With r²SCAN+rVV10, we obtain for (ethylcyclopentadienyl)(pyrrolyl)ruthenium adsorbed on a full inhibitor layer of butanethiol (bound by BuSH → C4H9S* + ½ H2; 5.7 per nm²) on bare Ru(0001) (1.57 nm² cell) a shortest intermolecular H···H contact (molecule to inhibitor) of 2.17 Å, a Ru height of the precursor above the pristine layer's top heavy atom of 3.4 Å and a net charge of the adsorbed molecule by Bader charge analysis of 0.01 e. With r²SCAN+rVV10, we obtain for tricarbonyl(2,3-dimethylbutadiene)ruthenium adsorbed on a full inhibitor layer of acetylacetone (enol) (bound by Hacac → C5H7O2* + ½ H2; 3.4 per nm²), less one molecule per cell, on clean TiN(100) surface (A = 1.78 nm² per cell) (remark: its electronic state is in doubt) a shortest intermolecular H···H contact (molecule to inhibitor) of 2.26 Å, a Ru height of the precursor above the pristine layer's top heavy atom of 3.7 Å and a net charge of the adsorbed molecule by Bader charge analysis of -0.01 e. With r²SCAN+rVV10, we obtain for (cyclopentadienyl)tris(dimethylamido)hafnium adsorbed on a full inhibitor layer of diethyl sulfide (bound by Et2S → C4H9S* + ½ H2; 2.7 per nm²) on clean Cu(111) surface (A = 1.48 nm² per cell) a shortest intermolecular H···H contact (molecule to inhibitor) of 2.20 Å, a Hf height of the precursor above the pristine layer's top heavy atom of 3.5 Å and a net charge of the adsorbed molecule by Bader charge analysis of 0.00 e. Calculations on bis(tert-butylimido)bis(dimethylamido)molybdenum adsorbed on a full inhibitor layer of butylphosphonic acid (bound by BuPO3H2 → PC4H10O3* + ½ H2; 5.4 per nm²), less one molecule per cell, on clean W(110) surface (A = 1.48 nm² per cell) with r²SCAN+rVV10 (remark: the reference layer relaxed to a lower form) yield a shortest intermolecular H···H contact (molecule to inhibitor) of 2.19 Å, a Mo height of the precursor above the pristine layer's top heavy atom of 3.6 Å and a net charge of the adsorbed molecule by Bader charge analysis of 0.02 e. With r²SCAN+rVV10, we obtain for bis(ethylcyclopentadienyl)ruthenium adsorbed on a full inhibitor layer of 1,2,4-triazole (bound by triazole + OH* → C2H2N3* + H2O; 3.4 per nm²) on amorphous SiO2 with 4.1 OH/nm² (A = 1.45 nm² per cell) (remark: one patch of a glass that a learned potential made; the slab has a lower form) a shortest intermolecular H···H contact (molecule to inhibitor) of 2.17 Å, a Ru height of the precursor above the pristine layer's top heavy atom of 1.6 Å and a net charge of the adsorbed molecule by Bader charge analysis of 0.02 e. Calculations on tetrakis(dimethylamido)hafnium adsorbed on a full inhibitor layer of 2,2,6,6-tetramethyl-3,5-heptanedione (enol) (bound by Hthd + NH2* → C11H19O2* + NH3; 1.7 per nm²) on amorphous Si3N4 film surface with NH2 and NH site densities of 4.3 and 4.3 nm⁻², respectively (A = 1.16 nm² per cell) with r²SCAN+rVV10 (remark: one patch of a glass that a learned potential made; the slab has a lower form) yield a shortest intermolecular H···H contact (molecule to inhibitor) of 2.27 Å, a Hf height of the precursor above the pristine layer's top heavy atom of 2.6 Å and a net charge of the adsorbed molecule by Bader charge analysis of 0.01 e. With r²SCAN+rVV10, we obtain for tetrakis(dimethylamido)hafnium adsorbed on a full inhibitor layer of acetylacetone (enol) (bound by Hacac → C5H7O2* + ½ H2; 3.3 per nm²) on clean Mo(110) surface (A = 1.54 nm² per cell) a shortest intermolecular H···H contact (molecule to inhibitor) of 2.15 Å, a Hf height of the precursor above the pristine layer's top heavy atom of 3.4 Å and a net charge of the adsorbed molecule by Bader charge analysis of 0.01 e.